HSE gives a S-on-Cd antisite (S_Cd) in ordered CdSe0.2S0.8 [R3m, no. 160] (site 3a: 0 0 0.8) (remark: further charges may be stable) an E(+1/0) - E_VBM of 0.45 eV, an E_CBM - E(+1/0) of 1.26 eV, an E(0/-1) - E_VBM of 1.49 eV, an E_CBM - E(0/-1) of 0.23 eV, an E(-1/-2) - E_VBM of 1.68 eV and an E_CBM - E(-1/-2) of 0.04 eV.